DFT results

Within HISS, interstitial hydrogen in amorphous InGaZnO4 (EF at CBM, ½H2 as reference state, 168-atom structure no. 2) (remark: a learned potential made the glass; not checked against measurements) is found to have a most-stable-site formation energy (charge -1, OH plus two adjacent trapped electrons) of 0.26 eV.
H interstitial in amorphous In-Si-O (In:Si = 5:1) (EF at CBM, ½H2 as reference state, 155-atom structure no. 2) was studied in HSE06 (relaxed in HSE06) (remark: a learned potential made the glass; not checked against measurements; includes a lasting rearrangement of the glass), where its most-stable-site formation energy (charge -1, OH plus two adjacent trapped electrons) equals -0.43 eV.
Within HISS, H interstitial in amorphous In-Zn-O (In:Zn = 1:1) (EF at CBM, ½H2 as reference state, 162-atom structure no. 1) (remark: a learned potential made the glass; not checked against measurements) is found to have a formation energy at the most stable site in charge state -1 (hydride only at charge -1) of 0.50 eV.
H interstitial in amorphous In-Si-O (In:Si = 14:1) (averaged over samples, Fermi level at EC, chemical potential from ½H2) was studied in HISS (remark: a learned potential made the glass; not checked against measurements), where its min. E_f over sites (charge state +1) equals -1.26 eV and its formation energy at the most stable site in charge state -1 (hydride only at charge -1) equals 0.70 eV.
Within HSE06 (relaxed in HSE06), H at an interstitial site in amorphous In-Sn-Zn oxide (In:Sn:Zn = 4:1:1 at. ratio) (EF at CBM, ½H2 as reference state, 150-atom structure no. 4) (remark: a learned potential made the glass; not checked against measurements) is found to have a min. E_f over sites (charge state +1) of -1.39 eV and a formation energy at the most stable site in charge state -1 (hydride only at charge -1) of 1.29 eV.
Within DD-PBE0, interstitial H in amorphous In-W oxide (In:W = 5:1) (165-atom sample no. 2, Fermi level at the conduction band minimum, against ½H2) (remark: a learned potential made the glass; not checked against measurements; includes a lasting rearrangement of the glass) is found to have a most-stable-site formation energy (charge -1, OH plus two adjacent trapped electrons) of -0.71 eV.
Within DD-PBE0, interstitial H in amorphous In-Sn-Zn oxide (In:Sn:Zn = 1:1:1) (150-atom sample no. 4, Fermi level at the conduction band minimum, against ½H2) (remark: a learned potential made the glass; not checked against measurements) is found to have a min. E_f over sites (charge state +1) of -1.15 eV, a formation energy at the most stable site in charge state -1 (hydride only at charge -1) of 0.81 eV and a most-stable-site formation energy (charge -1, OH plus two adjacent trapped electrons) of -0.18 eV.
Within DD-PBE0, interstitial hydrogen in amorphous SnO2 (EF at CBM, ½H2 as reference state, 156-atom structure no. 6) (remark: a learned potential made the glass; not checked against measurements) is found to have a min. E_f over sites (charge state +1) of -1.63 eV, a formation energy at the most stable site in charge state -1 (hydride only at charge -1) of 0.10 eV and a most-stable-site formation energy (charge -1, OH plus two adjacent trapped electrons) of -1.19 eV.
H at an interstitial site in amorphous In-Ga-Zn oxide (In:Ga:Zn = 3:2:1 at. ratio) (EF at CBM, ½H2 as reference state, 174-atom structure no. 8) was studied in HSE06 (relaxed in HSE06) (remark: a learned potential made the glass; not checked against measurements; includes a lasting rearrangement of the glass), where its most-stable-site formation energy (charge -1, OH plus two adjacent trapped electrons) equals -0.01 eV.
Within DD-PBE0, H at an interstitial site in amorphous In-Al-Zn oxide (In:Al:Zn = 3:1:2 at. ratio) (averaged over samples, Fermi level at EC, chemical potential from ½H2) (remark: a learned potential made the glass; not checked against measurements) is found to have a min. E_f over sites (charge state +1) of -0.74 eV and a formation energy at the most stable site in charge state -1 (hydride only at charge -1) of 0.34 eV.
H at an interstitial site in amorphous In-Ga-Zn oxide (In:Ga:Zn = 5:1:3 at. ratio) (EF at CBM, ½H2 as reference state, 168-atom structure no. 3) was studied in HISS (remark: a learned potential made the glass; not checked against measurements; includes a lasting rearrangement of the glass), where its most-stable-site formation energy (charge -1, OH plus two adjacent trapped electrons) equals 0.57 eV.
Within HSE06 (relaxed in HSE06), H interstitial in amorphous In-Ti-O (In:Ti = 5:1) (EF at CBM, ½H2 as reference state, 155-atom structure no. 1) (remark: a learned potential made the glass; not checked against measurements) is found to have a min. E_f over sites (charge state +1) of -1.30 eV and a formation energy at the most stable site in charge state -1 (hydride only at charge -1) of 0.37 eV.